Computed values

Sn2Sc2Y2C [I4/mmm] by r2SCAN => elastic shear modulus 56.1 GPa, modulus of elasticity in tension 137 GPa, Poisson's ratio ν 0.22, ρ 5.32 g/cc, B 80.2 GPa, universal anisotropy 0.54
BaSnB2O6 [R-3] by r2SCAN => elastic shear modulus 43.0 GPa, modulus of elasticity in tension 114 GPa, Poisson's ratio ν 0.32, ρ 4.80 g/cc, B 97.7 GPa, universal anisotropy 2.5
C26H36Cd2N2S6 [P-1] by r²SCAN+rVV10 => elastic shear modulus 5.1 GPa, modulus of elasticity in tension 13.4 GPa, Poisson's ratio ν 0.31, ρ 1.66 g/cc, B 11.2 GPa, universal anisotropy 4.8
rutile MgF2 by r2SCAN => elastic shear modulus 55.1 GPa, modulus of elasticity in tension 141 GPa, Poisson's ratio ν 0.28, ρ 3.18 g/cc, B 105 GPa, universal anisotropy 1.2 [experiment: shear modulus = 54.66 GPa (tetragonal), Young's modulus = 138 GPa (298 K), Poisson's ratio = 0.27 (polycrystal, hot pressed), density = 3.2 g/cm³, bulk modulus = 100.93 GPa (rutile, polycrystal, 298 K, adiabatic, ultrasonic pulse)]
Na3Mg(CO3)2Cl [Fd-3] by r2SCAN => elastic shear modulus 33.8 GPa, modulus of elasticity in tension 83.9 GPa, Poisson's ratio ν 0.24, ρ 2.41 g/cc, B 54.1 GPa, universal anisotropy 0.11 [experiment: density = 2.4 g/cm³ (northupite)]
Cu2Ca4SrN4 [P4/ncc] by r2SCAN => elastic shear modulus 35.6 GPa, modulus of elasticity in tension 91.8 GPa, Poisson's ratio ν 0.29, ρ 3.53 g/cc, B 71.6 GPa, universal anisotropy 0.32
MgBi4O9 [P2/c] by r2SCAN => elastic shear modulus 36.6 GPa, modulus of elasticity in tension 96.9 GPa, Poisson's ratio ν 0.32, ρ 8.38 g/cc, B 88.9 GPa, universal anisotropy 0.93
Al3RuZr2 [P6_3/mmc] by r2SCAN => elastic shear modulus 93.0 GPa, modulus of elasticity in tension 230 GPa, Poisson's ratio ν 0.24, ρ 5.90 g/cc, B 145 GPa, universal anisotropy 0.10
CaCu2Sn2 [C2/m] by r2SCAN => elastic shear modulus 31.2 GPa, modulus of elasticity in tension 81.4 GPa, Poisson's ratio ν 0.30, ρ 6.37 g/cc, B 68.6 GPa, universal anisotropy 0.98
Al6Zr2Y [P6/mmm] by r2SCAN => elastic shear modulus 76.4 GPa, modulus of elasticity in tension 183 GPa, Poisson's ratio ν 0.20, ρ 4.25 g/cc, B 100 GPa, universal anisotropy 0.26
PtRhTa [Imm2] by r2SCAN => elastic shear modulus 90.4 GPa, modulus of elasticity in tension 243 GPa, Poisson's ratio ν 0.35, ρ 17.2 g/cc, B 258 GPa, universal anisotropy 1.6
Y2S3 [R-3c] by r²SCAN+rVV10 => elastic shear modulus 27.9 GPa, modulus of elasticity in tension 74.7 GPa, Poisson's ratio ν 0.34, ρ 3.62 g/cc, B 77.3 GPa, universal anisotropy 0.17 [experiment: Y2S3 (monoclinic, P21/m): density = 3.87 g/cm³ (theoretical density)]
PtCs3O2 [Pnnm] by r²SCAN+rVV10 => elastic shear modulus 11.3 GPa, modulus of elasticity in tension 29.8 GPa, Poisson's ratio ν 0.31, ρ 6.15 g/cc, B 26.4 GPa, universal anisotropy 1.2
Sn4Ca3SrO12 [Pm] by r2SCAN => elastic shear modulus 87.5 GPa, modulus of elasticity in tension 223 GPa, Poisson's ratio ν 0.27, ρ 5.76 g/cc, B 165 GPa, universal anisotropy 0.04
Zr2La2O5S2 [I4/mmm] by r2SCAN => elastic shear modulus 52.8 GPa, modulus of elasticity in tension 139 GPa, Poisson's ratio ν 0.32, ρ 5.07 g/cc, B 128 GPa, universal anisotropy 0.78
Al9Ni3Dy [R32] by r2SCAN => elastic shear modulus 86.6 GPa, modulus of elasticity in tension 207 GPa, Poisson's ratio ν 0.20, ρ 4.68 g/cc, B 114 GPa, universal anisotropy 0.02